{"formula": "underdense amorphous InGaZnO4 of density 4.75 g/cm³", "case": "In atom (neighbours O at 2.04, 2.11, 2.13, 2.16 and 2.20 Å; nearest metal In at 3.18 Å), defect-free, quenched sample 6", "xc": "r2SCAN ΔSCF", "remark": "not checked against measurements; a learned potential made the glass", "core-level In 3d binding-energy shift (relative to its element's mean in the defect-free film) [eV]": -0.06}